We ran HSE06 on Ba4 Br1 H1 N2 (R-3m, #166) and found that its enthalpy of formation is -0.91 eV per atom.